Simulation summary

With DFT-r2SCAN, we obtain for Ca2NiRuO6 (C2/m) a Ni–O nearest-neighbor distance of 1.90 angstrom, a Ru–O nearest-neighbor distance of 1.92 angstrom and a Ca–O nearest-neighbor distance of 2.27 angstrom. With DFT-r2SCAN, we obtain for M'-LuTaO4 (P2/c) a Ta–O nearest-neighbor distance of 1.87 angstrom and a Lu–O nearest-neighbor distance of 2.23 angstrom. Calculations on Nb3TeBr4Cl3 (P3m1) with r²SCAN+rVV10 yield a Nb–Cl nearest-neighbor distance of 2.43 angstrom, a Nb–Br nearest-neighbor distance of 2.67 angstrom and a Nb–Te nearest-neighbor distance of 2.69 angstrom. With DFT-r2SCAN, we obtain for V2GaC (P6_3/mmc, hexagonal) a V–C nearest-neighbor distance of 2.01 angstrom and a V–Ga nearest-neighbor distance of 2.69 angstrom. Calculations on luzonite Ga3AlAs4 (P-43m) with DFT-r2SCAN yield an Al–As nearest-neighbor distance of 2.45 angstrom and a Ga–As nearest-neighbor distance of 2.46 angstrom. With DFT-r2SCAN, we obtain for RuP3O9 (P-1, triclinic) a P–O nearest-neighbor distance of 1.49 angstrom and a Ru–O nearest-neighbor distance of 2.03 angstrom. Calculations on CdZnSe2 (P-4m2) with r²SCAN+rVV10 yield a Zn–Se nearest-neighbor distance of 2.46 angstrom and a Cd–Se nearest-neighbor distance of 2.63 angstrom. With r²SCAN+rVV10, we obtain for VTeS (P3m1, trigonal) a V–S nearest-neighbor distance of 2.34 angstrom and a V–Te nearest-neighbor distance of 2.77 angstrom. Calculations on alpha-GaF3 with DFT-r2SCAN yield a Ga–F nearest-neighbor distance of 1.89 angstrom. Calculations on CaSnP4O12 (C2/c, monoclinic) with DFT-r2SCAN yield a P–O nearest-neighbor distance of 1.47 angstrom, a Ca–O nearest-neighbor distance of 2.25 angstrom and a Sn–O nearest-neighbor distance of 2.39 angstrom. Calculations on BaCuGa2 (Cmcm, orthorhombic) with DFT-r2SCAN yield a Cu–Ga nearest-neighbor distance of 2.48 angstrom and a Ba–Cu nearest-neighbor distance of 3.40 angstrom. Calculations on TaRhTe4 (Pmn2_1, orthorhombic) with r²SCAN+rVV10 yield a Rh–Te nearest-neighbor distance of 2.64 angstrom and a Ta–Te nearest-neighbor distance of 2.64 angstrom. Calculations on perovskite GdTiO3 with r²SCAN+U yield a Ti–O nearest-neighbor distance of 2.02 angstrom and a Gd–O nearest-neighbor distance of 2.28 angstrom. Calculations on InGaS3 (Cmc2_1, orthorhombic) with r²SCAN+rVV10 yield a Ga–S nearest-neighbor distance of 2.23 angstrom and an In–S nearest-neighbor distance of 2.54 angstrom. With DFT-r2SCAN, we obtain for YTi2Al4 (I4/mmm) a nearest-neighbour Al–Al distance of 2.67 angstrom, a nearest-neighbour Ti–Ti distance of 2.74 angstrom and an Y–Al nearest-neighbor distance of 2.96 angstrom. Calculations on thortveitite-type Co2As2O7 with r²SCAN+U yield an As–O nearest-neighbor distance of 1.68 angstrom and a Co–O nearest-neighbor distance of 2.07 angstrom.